Calculated properties

Task: estimate the r2SCAN+U result for Y3VO5(OH)3 [#11].
Answer: Y-projected mean phonon frequency 190 1/cm, V-projected mean phonon frequency 382 1/cm, O-projected mean phonon frequency 418 1/cm and H-projected mean phonon frequency 1634 1/cm